PBEsol (partly with r²SCAN force constants) + T-matrix and Boltzmann transport predicts that a manganese interstitial in zinc-blende AsGa [F-43m, #216] (charge +2, 5 unpaired electrons, no free-carrier scattering, 1e20 defects/cm³) (remark: the same calculation in r2SCAN missed its lab check on dopants that give free carriers; the defect's scattering is probably a little low; leaves out scattering by the defect's spin or reorientation) has an average phonon-defect scattering rate at 0.5 THz of 0.014 ns⁻¹, an average phonon-defect scattering rate at 1 THz of 0.37 ns⁻¹, an average phonon-defect scattering rate at 1.5 THz of 6.1 ns⁻¹, an average phonon-defect scattering rate at 2 THz of 33 ns⁻¹, an average phonon-defect scattering rate at 3 THz of 39 ns⁻¹ and an average phonon-defect scattering rate at 4 THz of 120 ns⁻¹.
r²SCAN + T-matrix and Boltzmann transport predicts that platinum at the gallium position in GaInO4Zn [R3m, #160] (ordered model, charge -1, Pt relaxed off the site, no free-carrier scattering, 1e20 defects/cm³) (remark: this method missed its lab check on dopants that give free carriers; the defect's scattering is probably a little low; the real, disordered material conducts heat much less well) has an average phonon-defect scattering rate at 0.5 THz of 0.058 ns⁻¹, an average phonon-defect scattering rate at 1 THz of 1.2 ns⁻¹, an average phonon-defect scattering rate at 1.5 THz of 9.2 ns⁻¹, an average phonon-defect scattering rate at 2 THz of 63 ns⁻¹, an average phonon-defect scattering rate at 3 THz of 81 ns⁻¹ and an average phonon-defect scattering rate at 4 THz of 91 ns⁻¹.